Relaxed structures from a DFT study of an Al vacancy near the interface of pseudomorphic Al0.25Ga0.75N on GaN(0001)

They can include metastable forms and reference structures, such as a clean host or a free molecule. Learned potentials proposed many of the starting structures, and made any amorphous part.

A periodic cell (Al39Ga280N320, net moment 3 μB), relaxed in HSE06:
639
Lattice="12.7344 11.0283 0 -12.7344 11.0283 0 0 0 25.7721" pbc="T T T"
N -0.001 1.84 0.711
N -4.779 4.594 0.712
N -1.591 4.594 0.712
N 1.589 4.594 0.711
N 4.776 4.594 0.711
N -6.368 7.352 0.668
N -3.185 7.355 0.712
N -0.001 7.352 0.668
N 3.182 7.355 0.712
N 6.366 7.353 0.668
N -11.142 10.108 0.711
N -7.962 10.108 0.711
N -4.775 10.108 0.712
N -1.595 10.108 0.712
N 1.592 10.108 0.712
N 4.772 10.108 0.712
N 7.96 10.108 0.712
N 11.139 10.108 0.712
N -9.552 12.866 0.666
N -6.368 12.869 0.711
N -3.185 12.866 0.668
N -0.001 12.868 0.713
N 3.182 12.866 0.668
N 6.366 12.868 0.713
N 9.549 12.866 0.668
N -4.778 15.622 0.712
N -1.591 15.622 0.712
N 1.589 15.622 0.713
N 4.776 15.622 0.713
N -3.185 18.383 0.712
N -0.001 18.38 0.668
N 3.182 18.383 0.712
Ga -3.185 3.671 1.335
Ga -0.001 3.676 1.347
Ga 3.182 3.671 1.334
Ga -4.781 6.436 1.336
Ga -1.588 6.436 1.335
Ga 1.586 6.436 1.335
Ga 4.779 6.436 1.335
Ga -9.552 9.191 1.347
Ga -6.369 9.185 1.335
Ga -3.185 9.19 1.349
Ga -0.001 9.185 1.336
Ga 3.182 9.191 1.349
Ga 6.366 9.185 1.336
Ga 9.549 9.19 1.349
Ga -11.139 11.95 1.334
Ga -7.965 11.95 1.334
Ga -4.772 11.95 1.335
Ga -1.598 11.95 1.336
Ga 1.595 11.95 1.336
Ga 4.769 11.95 1.336
Ga 7.962 11.95 1.336
Ga 11.137 11.95 1.335
Ga -6.369 14.704 1.347
Ga -3.185 14.699 1.335
Ga -0.001 14.704 1.349
Ga 3.182 14.699 1.336
Ga 6.366 14.704 1.349
Ga -4.781 17.464 1.335
Ga -1.588 17.464 1.336
Ga 1.586 17.464 1.335
Ga 4.779 17.464 1.335
Ga -0.001 20.213 1.335
N -3.185 3.674 3.292
N -0.001 3.676 3.3
N 3.182 3.674 3.292
N -4.778 6.434 3.293
N -1.591 6.435 3.292
N 1.589 6.435 3.292
N 4.776 6.435 3.292
N -9.552 9.19 3.3
N -6.368 9.188 3.292
N -3.185 9.19 3.301
N -0.001 9.188 3.293
N 3.182 9.191 3.301
N 6.366 9.188 3.293
N 9.549 9.19 3.301
N -11.142 11.948 3.292
N -7.962 11.948 3.291
N -4.775 11.948 3.292
N -1.595 11.948 3.293
N 1.592 11.948 3.293
N 4.772 11.948 3.293
N 7.959 11.948 3.293
N 11.139 11.948 3.292
N -6.368 14.705 3.3
N -3.184 14.702 3.292
N -0.001 14.704 3.301
N 3.182 14.702 3.293
N 6.366 14.704 3.301
N -4.778 17.463 3.292
N -1.591 17.462 3.293
N 1.589 17.462 3.292
N 4.776 17.462 3.292
N -0.001 20.216 3.292
Ga -0.001 1.837 3.928
Ga -4.776 4.596 3.93
Ga -1.594 4.596 3.928
Ga 1.592 4.596 3.928
Ga 4.773 4.596 3.928
Ga -6.368 7.352 3.932
Ga -3.185 7.351 3.93
Ga -0.001 7.353 3.932
Ga 3.182 7.352 3.928
Ga 6.366 7.353 3.932
Ga -11.145 10.11 3.928
Ga -7.959 10.11 3.928
Ga -4.777 10.11 3.928
Ga -1.592 10.11 3.93
Ga 1.59 10.11 3.93
Ga 4.775 10.11 3.93
Ga 7.957 10.11 3.93
Ga 11.142 10.11 3.928
Ga -9.552 12.866 3.931
Ga -6.368 12.865 3.928
Ga -3.184 12.867 3.932
Ga -0.001 12.865 3.93
Ga 3.182 12.866 3.933
Ga 6.366 12.865 3.93
Ga 9.549 12.867 3.932
Ga -4.775 15.624 3.928
Ga -1.594 15.624 3.93
Ga 1.592 15.624 3.93
Ga 4.773 15.624 3.93
Ga -3.185 18.38 3.93
Ga -0.001 18.38 3.932
Ga 3.182 18.379 3.928
N -0.002 1.838 5.885
N -4.777 4.595 5.886
N -1.595 4.596 5.884
N 1.591 4.596 5.885
N 4.774 4.596 5.885
N -6.368 7.352 5.887
N -3.185 7.352 5.886
N -0.002 7.353 5.887
N 3.182 7.353 5.885
N 6.367 7.353 5.887
N -11.144 10.109 5.885
N -7.959 10.109 5.885
N -4.776 10.109 5.885
N -1.593 10.11 5.886
N 1.59 10.109 5.887
N 4.775 10.109 5.887
N 7.958 10.11 5.886
N 11.141 10.109 5.885
N -9.552 12.867 5.887
N -6.368 12.866 5.885
N -3.184 12.867 5.887
N -0.001 12.866 5.886
N 3.182 12.866 5.888
N 6.366 12.866 5.886
N 9.549 12.867 5.887
N -4.775 15.624 5.884
N -1.593 15.624 5.886
N 1.591 15.623 5.886
N 4.774 15.623 5.886
N -3.184 18.38 5.886
N -0.001 18.38 5.887
N 3.182 18.379 5.884
Ga -3.185 3.677 6.522
Ga -0.003 3.677 6.518
Ga 3.182 3.677 6.52
Ga -4.776 6.433 6.522
Ga -1.594 6.433 6.522
Ga 1.591 6.435 6.52
Ga 4.774 6.435 6.52
Ga -9.552 9.189 6.518
Ga -6.367 9.19 6.52
Ga -3.185 9.19 6.523
Ga -0.002 9.191 6.523
Ga 3.182 9.19 6.523
Ga 6.366 9.191 6.523
Ga 9.55 9.19 6.523
Ga -11.145 11.947 6.52
Ga -7.959 11.947 6.52
Ga -4.776 11.947 6.52
Ga -1.593 11.947 6.523
Ga 1.59 11.947 6.523
Ga 4.775 11.947 6.523
Ga 7.957 11.947 6.523
Ga 11.141 11.947 6.52
Ga -6.367 14.705 6.518
Ga -3.184 14.705 6.522
Ga -0.001 14.704 6.522
Ga 3.182 14.704 6.523
Ga 6.366 14.704 6.522
Ga -4.776 17.462 6.522
Ga -1.593 17.461 6.522
Ga 1.591 17.461 6.522
Ga 4.774 17.461 6.522
Ga -0.002 20.218 6.52
N -3.185 3.676 8.478
N -0.004 3.678 8.474
N 3.182 3.678 8.477
N -4.777 6.433 8.478
N -1.594 6.434 8.478
N 1.59 6.436 8.476
N 4.774 6.436 8.476
N -9.552 9.187 8.474
N -6.367 9.189 8.475
N -3.186 9.191 8.481
N -0.002 9.191 8.478
N 3.182 9.19 8.481
N 6.366 9.191 8.478
N 9.55 9.191 8.481
N -11.145 11.947 8.477
N -7.959 11.947 8.476
N -4.775 11.946 8.475
N -1.593 11.947 8.478
N 1.59 11.947 8.479
N 4.774 11.947 8.479
N 7.957 11.947 8.478
N 11.14 11.946 8.475
N -6.366 14.706 8.474
N -3.184 14.705 8.477
N -0.001 14.704 8.48
N 3.182 14.704 8.478
N 6.366 14.704 8.48
N -4.776 17.462 8.478
N -1.593 17.461 8.478
N 1.591 17.46 8.478
N 4.774 17.46 8.478
N -0.003 20.217 8.475
Ga -0.005 1.839 9.107
Ga -4.776 4.596 9.115
Ga -1.596 4.597 9.114
Ga 1.588 4.598 9.107
Ga 4.777 4.598 9.107
Ga -6.368 7.351 9.112
Ga -3.186 7.351 9.115
Ga -0.002 7.353 9.113
Ga 3.182 7.351 9.116
Ga 6.367 7.353 9.113
Ga -11.145 10.105 9.107
Ga -7.959 10.106 9.107
Ga -4.778 10.11 9.116
Ga -1.593 10.11 9.115
Ga 1.589 10.11 9.116
Ga 4.775 10.11 9.116
Ga 7.957 10.11 9.115
Ga 11.143 10.11 9.116
Ga -9.552 12.867 9.104
Ga -6.365 12.868 9.107
Ga -3.184 12.867 9.113
Ga -0.001 12.865 9.115
Ga 3.182 12.866 9.113
Ga 6.366 12.865 9.115
Ga 9.549 12.867 9.112
Ga -4.774 15.625 9.114
Ga -1.593 15.624 9.115
Ga 1.592 15.623 9.115
Ga 4.773 15.623 9.115
Ga -3.184 18.38 9.115
Ga -0.001 18.38 9.112
Ga 3.182 18.378 9.114
N -0.005 1.841 11.061
N -4.776 4.596 11.072
N -1.598 4.598 11.072
N 1.586 4.598 11.061
N 4.778 4.598 11.061
N 3.182 7.347 11.074
N -6.369 7.351 11.066
N -3.187 7.351 11.072
N -0.003 7.353 11.067
N 6.368 7.353 11.067
N -11.143 10.105 11.061
N -7.961 10.105 11.061
N -4.782 10.112 11.074
N -1.592 10.111 11.072
N 1.588 10.11 11.073
N 4.777 10.11 11.073
N 7.957 10.111 11.072
N 11.147 10.112 11.074
N -9.552 12.867 11.07
N -6.365 12.869 11.061
N -3.184 12.867 11.066
N 0 12.863 11.072
N 3.182 12.865 11.067
N 6.365 12.863 11.072
N 9.549 12.867 11.066
N -4.772 15.627 11.072
N -1.594 15.624 11.072
N 1.593 15.623 11.072
N 4.772 15.623 11.072
N -3.183 18.379 11.072
N 0 18.379 11.066
N 3.182 18.375 11.072
Ga -3.186 3.674 11.71
Ga -0.003 3.678 11.696
Ga 3.183 3.672 11.685
Ga -4.779 6.434 11.71
Ga -1.593 6.436 11.71
Ga 1.587 6.433 11.711
Ga 4.778 6.433 11.711
Ga -9.552 9.188 11.696
Ga -6.371 9.188 11.711
Ga -3.187 9.192 11.7
Ga -0.002 9.189 11.71
Ga 3.182 9.189 11.7
Ga 6.367 9.189 11.71
Ga 9.552 9.192 11.7
Ga -1.595 11.949 11.71
Ga 1.593 11.947 11.71
Ga 4.772 11.947 11.71
Ga 7.959 11.949 11.71
Ga -11.139 11.95 11.685
Ga -7.965 11.95 11.687
Ga -4.776 11.951 11.711
Ga 11.14 11.951 11.711
Ga -6.367 14.706 11.696
Ga -3.183 14.702 11.71
Ga -0.001 14.703 11.699
Ga 3.182 14.701 11.71
Ga 6.365 14.703 11.699
Ga -4.777 17.465 11.71
Ga -1.59 17.462 11.71
Ga 1.588 17.46 11.71
Ga 4.776 17.461 11.71
Ga 0.002 20.216 11.711
N -0.014 3.684 13.648
N 3.182 3.898 13.599
N -9.552 9.176 13.647
N -3.185 9.191 13.648
N 3.182 9.192 13.648
N 9.55 9.191 13.648
N -11.336 11.836 13.598
N -7.772 11.838 13.6
N -6.357 14.712 13.647
N 0 14.702 13.648
N 6.364 14.702 13.648
N -3.189 3.642 13.672
N -4.805 6.445 13.671
N -1.567 6.455 13.672
N 1.548 6.47 13.672
N 4.816 6.47 13.672
N -6.359 9.136 13.672
N -0.005 9.163 13.671
N 6.369 9.163 13.671
N -4.726 11.966 13.672
N -1.617 11.966 13.671
N 1.622 11.964 13.671
N 4.743 11.964 13.671
N 7.981 11.966 13.671
N 11.09 11.966 13.672
N -3.18 14.67 13.672
N 3.182 14.667 13.672
N -4.802 17.483 13.672
N -1.565 17.473 13.671
N 1.56 17.472 13.672
N 4.805 17.472 13.672
N -0.01 20.164 13.672
Ga -0.037 1.865 14.309
Ga -4.781 4.592 14.289
Ga -1.603 4.602 14.29
Ga 1.55 4.613 14.309
Ga 4.814 4.613 14.308
Al -6.365 7.34 14.276
Ga -3.189 7.356 14.289
Al -0.01 7.363 14.276
Ga 3.182 7.355 14.287
Al 6.375 7.364 14.276
Ga -11.138 10.065 14.309
Ga -7.966 10.067 14.308
Ga -4.777 10.109 14.287
Ga -1.597 10.112 14.289
Ga 1.592 10.109 14.288
Ga 4.773 10.109 14.288
Ga 7.962 10.112 14.289
Ga 11.141 10.109 14.287
Ga -6.336 12.893 14.308
Al -3.173 12.868 14.276
Ga 0.003 12.867 14.289
Al 3.182 12.865 14.275
Ga 6.362 12.867 14.289
Al 9.537 12.869 14.277
Ga -4.767 15.63 14.29
Ga -1.589 15.62 14.289
Ga 1.59 15.618 14.289
Ga 4.775 15.618 14.289
Ga -3.181 18.385 14.289
Al -0.005 18.368 14.276
Ga 3.183 18.368 14.29
N -4.808 4.576 16.247
N -1.566 4.58 16.247
N -6.368 7.346 16.172
N -3.187 7.388 16.246
N -0.006 7.357 16.172
N 3.182 7.388 16.245
N 6.37 7.357 16.172
N -4.746 10.092 16.246
N -1.624 10.094 16.246
N 1.621 10.092 16.246
N 4.744 10.092 16.246
N 7.989 10.094 16.246
N 11.111 10.092 16.245
N -3.179 12.867 16.171
N 0.001 12.901 16.246
N 3.182 12.866 16.17
N 6.364 12.901 16.246
N 9.544 12.868 16.172
N -4.804 15.608 16.247
N -1.561 15.604 16.247
N 1.561 15.604 16.246
N 4.804 15.604 16.246
N -3.183 18.416 16.246
N -0.002 18.375 16.172
N 3.182 18.412 16.247
N -0.014 1.878 16.253
N 1.55 4.587 16.253
N 4.815 4.588 16.253
N -11.116 10.078 16.253
N -7.988 10.078 16.253
N -6.356 12.906 16.253
N -9.552 12.867 16.368
Ga 3.182 3.694 16.837
Al -3.185 9.191 16.845
Al 3.182 9.192 16.845
Al 9.55 9.191 16.845
Ga -11.159 11.939 16.838
Ga -7.945 11.939 16.837
Ga 1.599 11.951 16.85
Ga 4.766 11.951 16.85
Al 0 14.703 16.846
Ga 3.182 14.694 16.85
Al 6.365 14.703 16.846
Ga -3.187 3.668 16.851
Al -0.006 3.679 16.856
Ga -4.783 6.435 16.851
Ga -1.588 6.439 16.851
Ga 1.58 6.447 16.853
Ga 4.785 6.447 16.853
Al -9.552 9.185 16.855
Ga -6.363 9.174 16.853
Ga -0.003 9.186 16.85
Ga 6.367 9.185 16.85
Ga 11.125 11.95 16.853
Ga -4.76 11.95 16.853
Ga -1.597 11.952 16.851
Ga 7.962 11.952 16.851
Al -6.364 14.707 16.855
Ga -3.183 14.696 16.852
Ga -4.782 17.468 16.851
Ga -1.587 17.463 16.851
Ga 1.583 17.462 16.851
Ga 4.782 17.462 16.851
Ga -0.007 20.202 16.853
N -0.003 3.678 18.744
N -9.552 9.188 18.744
N -3.184 9.19 18.738
N 3.182 9.191 18.738
N 9.549 9.19 18.738
N -6.366 14.706 18.744
N -0.001 14.704 18.739
N 6.366 14.704 18.739
N -3.186 3.639 18.808
N 3.182 3.652 18.809
N -4.809 6.451 18.808
N -1.561 6.453 18.808
N 1.557 6.456 18.809
N 4.808 6.457 18.809
N -6.366 9.149 18.809
N -0.002 9.155 18.808
N 6.366 9.155 18.808
N -11.123 11.96 18.809
N -7.981 11.96 18.809
N -4.74 11.965 18.809
N -1.624 11.966 18.808
N 1.623 11.966 18.807
N 4.741 11.966 18.807
N 7.989 11.966 18.808
N 11.105 11.965 18.809
N -3.184 14.667 18.809
N 3.182 14.666 18.807
N -4.808 17.481 18.808
N -1.561 17.479 18.808
N 1.558 17.479 18.808
N 4.807 17.479 18.808
N -0.004 20.178 18.809
Ga -0.004 1.845 19.413
Ga -4.784 4.591 19.412
Ga -1.588 4.593 19.414
Ga 1.583 4.595 19.413
Ga 4.782 4.595 19.413
Al -6.368 7.35 19.412
Ga -3.185 7.361 19.412
Al -0.002 7.354 19.411
Ga 3.182 7.362 19.412
Al 6.367 7.354 19.411
Ga -11.139 10.103 19.413
Ga -7.964 10.103 19.413
Ga -4.769 10.105 19.413
Ga -1.6 10.106 19.412
Ga 1.597 10.106 19.411
Ga 4.767 10.106 19.411
Ga 7.965 10.106 19.412
Ga 11.134 10.105 19.413
Al -9.552 12.867 19.387
Ga -6.365 12.874 19.413
Al -3.183 12.867 19.411
Ga 0 12.874 19.412
Al 3.182 12.866 19.41
Ga 6.365 12.874 19.412
Al 9.548 12.867 19.413
Ga -4.781 15.621 19.414
Ga -1.586 15.619 19.412
Ga 1.584 15.618 19.412
Ga 4.781 15.618 19.412
Ga -3.184 18.389 19.412
Al -0.002 18.378 19.412
Ga 3.182 18.386 19.414
N -6.368 7.351 21.301
N -0.002 7.353 21.301
N 6.367 7.353 21.301
N -9.552 12.867 21.287
N -3.184 12.867 21.301
N 3.182 12.866 21.3
N 9.549 12.867 21.301
N -0.001 18.38 21.301
N -0.003 1.876 21.371
N -4.809 4.576 21.37
N -1.562 4.577 21.371
N 1.557 4.578 21.371
N 4.808 4.578 21.371
N -3.185 7.39 21.37
N 3.182 7.39 21.37
N -11.112 10.089 21.371
N -7.992 10.089 21.371
N -4.744 10.091 21.37
N -1.625 10.091 21.37
N 1.623 10.091 21.369
N 4.742 10.091 21.369
N 7.99 10.091 21.37
N 11.109 10.091 21.37
N -6.367 12.904 21.371
N -0.001 12.904 21.37
N 6.366 12.904 21.37
N -4.808 15.606 21.371
N -1.56 15.605 21.37
N 1.558 15.604 21.37
N 4.806 15.604 21.37
N -3.184 18.418 21.37
N 3.182 18.416 21.371
Ga -3.185 3.667 21.974
Al -0.002 3.677 21.974
Ga 3.182 3.665 21.967
Ga -4.784 6.437 21.973
Ga -1.586 6.438 21.974
Ga 1.583 6.438 21.973
Ga 4.782 6.438 21.973
Al -9.552 9.19 21.974
Ga -6.368 9.181 21.973
Al -3.185 9.19 21.974
Ga -0.001 9.182 21.973
Al 3.182 9.191 21.974
Ga 6.366 9.182 21.973
Al 9.55 9.19 21.974
Ga -11.134 11.953 21.967
Ga -7.97 11.953 21.967
Ga -4.769 11.952 21.973
Ga -1.6 11.952 21.973
Ga 1.598 11.952 21.973
Ga 4.766 11.952 21.973
Ga 7.965 11.952 21.973
Ga 11.133 11.952 21.973
Al -6.368 14.705 21.974
Ga -3.184 14.696 21.974
Al -0.001 14.704 21.974
Ga 3.182 14.695 21.973
Al 6.366 14.704 21.974
Ga -4.784 17.467 21.974
Ga -1.586 17.466 21.973
Ga 1.583 17.465 21.974
Ga 4.782 17.465 21.974
Ga -0.001 20.209 21.973
N -3.185 3.637 23.93
N 3.182 3.636 23.926
N -0.002 3.677 23.867
N -4.811 6.453 23.93
N -1.559 6.453 23.93
N 1.556 6.454 23.93
N 4.808 6.454 23.93
N -9.552 9.19 23.867
N -6.368 9.151 23.93
N -3.185 9.19 23.867
N -0.001 9.151 23.93
N 3.182 9.191 23.867
N 6.366 9.151 23.93
N 9.549 9.19 23.867
N -11.109 11.968 23.926
N -7.995 11.968 23.926
N -4.742 11.967 23.93
N -1.627 11.967 23.93
N 1.625 11.967 23.93
N 4.74 11.967 23.93
N 7.992 11.967 23.93
N 11.107 11.967 23.93
N -6.368 14.705 23.867
N -3.185 14.665 23.93
N -0.001 14.704 23.867
N 3.182 14.665 23.93
N 6.366 14.704 23.868
N -4.811 17.482 23.93
N -1.559 17.481 23.93
N 1.556 17.481 23.93
N 4.809 17.481 23.93
N -0.001 20.179 23.93
Ga 0 1.843 24.529
Ga -4.781 4.593 24.532
Ga -1.589 4.593 24.531
Ga 1.587 4.592 24.529
Ga 4.778 4.592 24.529
Al -6.368 7.352 24.541
Ga -3.185 7.357 24.532
Al -0.001 7.352 24.541
Ga 3.182 7.358 24.531
Al 6.366 7.352 24.541
Ga -11.139 10.108 24.53
Ga -7.965 10.108 24.529
Ga -4.772 10.107 24.531
Ga -1.597 10.107 24.532
Ga 1.595 10.107 24.532
Ga 4.77 10.107 24.532
Ga 7.962 10.107 24.532
Ga 11.137 10.107 24.531
Al -9.552 12.866 24.538
Ga -6.369 12.871 24.529
Al -3.185 12.866 24.541
Ga -0.001 12.871 24.532
Al 3.182 12.866 24.541
Ga 6.366 12.871 24.532
Al 9.549 12.866 24.541
Ga -4.781 15.621 24.531
Ga -1.588 15.621 24.532
Ga 1.586 15.621 24.532
Ga 4.778 15.621 24.532
Ga -3.185 18.386 24.532
Al -0.001 18.38 24.541
Ga 3.182 18.385 24.531
